Simulation summary

According to PBEsol, LiScRhAs (No. 216) has an E_f of -0.87 eV atom⁻¹.
At the r2SCAN level, InGaAl3Sb5 (Imm2) shows an E_f of -0.24 eV atom⁻¹.